Calculations on Ge3Sn3N8 (space group Imm2) with PET-MAD-S 1.6 (machine-learned potential) yield a frequency of the lowest Γ-point optical mode (negative values denote imaginary frequencies) of 113.3 cm-1.
With PBE+D3(BJ), we obtain for GaAl₂P₃ (space group Cmc2₁) (ordered Cmc21 structure with 56% unlike-atom pairs) a calculated E_g^dir of 1.758 eV.
Calculations on rock-salt InN (space group Fm-3m) with PBE yield a ν_VRH of 0.256, a v_L (polycrystal) of 5.884 km s⁻¹, a speed of sound (shear waves, polycrystal) of 3.370 km s⁻¹ and a Debye characteristic temperature from elastic data of 473.5 K. Experimentally, InN (P63mc) has a Debye temperature of 660 K (calorimetric, fit over narrow temperature range, heat capacity Debye fit).
With PBE, we obtain for Zr2Ti2NbN5 (space group Immm) a density of electronic states g(E) within roughly 0.2 eV on either side of the Fermi level of 0.418 states/eV per atom.
With PBEsol, we obtain for ordered HgS₀.₅Te₀.₅ (space group P4̄m2) (in the unit cell of Cd₂STe) a K_0 of 58 GPa.
With PW91, we obtain for Co4HfZrSi4 (space group Cmmm) (at 2.5 GPa) a density of electronic states g(E) within roughly 0.2 eV on either side of the Fermi level of 0.525 states/eV per atom.
Calculations on ordered AlP₀.₂₅Sb₀.₇₅ (space group P4̄m2) with HSE06@PBE yield a calculated E_g^dir of 1.403 eV.
Calculations on a sheet of PbO with PBE yield an electron affinity (EA) of 2.02 eV.
With PBE, we obtain for Th2Zn17-type Nd₂Fe₁₅Ga₂ a mean atomic volume of 13.8 Å^3/atom.
Calculations on Sn₂BiNbO₆ (space group Amm2) with r2SCAN yield a ρ of 6.363 g/cm3, a nearest-neighbor distance averaged over all atoms of 2.028 Å, a lattice parameter a of 7.948 Å, a b-axis lattice constant of 6.628 Å, a c lattice constant of 6.294 Å and an average Sn-site bond length (5 nearest neighbors) of 2.518 Å.
With MACE-MPA-0 (machine-learned potential), we obtain for TaSi (space group P6₃/mmc) (pressurized to 4.5 GPa) (remark: without LO-TO splitting) a top zone-centre optical mode of 457 cm-1.
Calculations on Pd₆GeSi₂ (space group P6̄2m) (+0.5% axial strain in the [112̄0] direction) with PBEsol yield a density of electronic states g(E) within roughly 0.2 eV on either side of the Fermi level of 0.224 states/eV per atom, an E_strain of 0.113 meV atom⁻¹ and a uniaxial stress (+ tensile, − compressive) of 0.512 GPa.